Computed values

According to HSE06+D3, Al2GaSe3 in C2/m has a volume of 25.5 Å³ per atom.

According to HSE06 hybrid DFT, BrCdCl2Rb in P4/mmm has a volume of 30.5 Å³ per atom.